Computed values

α-lithium nitride, uniaxially strained by -1% along [0001] | BLYP | energy relative to the unstrained cell 0.531 meV/atom | uniaxial stress, positive in tension -1.455 GPa
GeSi2 in Cm, +1.5% (001) biaxial strain, out-of-plane dimension fixed | GGA-PBEsol | energy relative to the unstrained cell 5.626 meV/atom | mean in-plane stress, positive in tension 2.832 GPa
CoFe2Ni8Pt in Amm2, uniaxially strained by -3.6% along [001], zero transverse strain | EAM (force field) | energy relative to the unstrained cell 15.66 meV/atom | uniaxial stress, positive in tension -13.26 GPa
rock-salt strontia in Fm-3m, uniaxially strained by -2% along [001] | SCAN | energy relative to the unstrained cell 3.971 meV/atom | uniaxial stress, positive in tension -3.768 GPa
CoFe in Amm2, uniaxially strained by -0.5% along [001] | EAM (force field) | energy relative to the unstrained cell 0.163 meV/atom | uniaxial stress, positive in tension -0.897 GPa
Ba2O8Si2Ti in P4bm, +4.5% (001) biaxial strain, out-of-plane dimension fixed | MACE-MPA-0 (machine-learned potential) | energy relative to the unstrained cell 46.63 meV/atom | mean in-plane stress, positive in tension 10.04 GPa
orthorhombic lanthanum scandate, -2.4% biaxial strain parallel to (001) | GGA-PBE | energy relative to the unstrained cell 13.31 meV/atom | mean in-plane stress, positive in tension -6.618 GPa
GeC5Si2 in Cm, +2% uniaxial strain along [100] | GFN1-xTB (tight binding) | energy relative to the unstrained cell 5.720 meV/atom | uniaxial stress, positive in tension 9.221 GPa
Hf2NbO8Zr in P-4m2, +1% biaxial strain parallel to (110) | PET-OMAD-S (machine-learned potential) | energy relative to the unstrained cell 2.733 meV/atom | mean in-plane stress, positive in tension 3.951 GPa
CoCuPt in P3m1, -0.8% biaxial strain parallel to (0001) | MACE-MPA-0 (machine-learned potential) | energy relative to the unstrained cell 2.064 meV/atom | mean in-plane stress, positive in tension -3.179 GPa
6H-silicon carbide, -1% biaxial strain parallel to (0001) | Tersoff (force field) | energy relative to the unstrained cell 3.913 meV/atom | mean in-plane stress, positive in tension -6.162 GPa
B2CdHfO6 in R-3, +2.4% (0001) biaxial strain, out-of-plane dimension fixed | GGA-PBEsol | energy relative to the unstrained cell 14.28 meV/atom | mean in-plane stress, positive in tension 8.758 GPa
LiNbS3 in R-3, uniaxially strained by -0.75% along [1-100] | PET-OMat-S (machine-learned potential) | energy relative to the unstrained cell 0.196 meV/atom | uniaxial stress, positive in tension -0.451 GPa
TiTaNbCo9 in P4mm, -1% biaxial strain in the (001) plane | PET-OMat-S (machine-learned potential) | energy relative to the unstrained cell 2.143 meV/atom | mean in-plane stress, positive in tension -2.961 GPa
ordered Ga0.75Al0.25N in P3m1, +2% biaxial strain parallel to (0001) | PET-MAD-S 1.6 (machine-learned potential) | energy relative to the unstrained cell 11.68 meV/atom | mean in-plane stress, positive in tension 8.157 GPa
ordered Hf0.5Ti0.5Si in Pmc2_1, uniaxially strained by -3% along [010], zero transverse strain | MACE-MPA-0 (machine-learned potential) | energy relative to the unstrained cell 15.04 meV/atom | uniaxial stress, positive in tension -10.32 GPa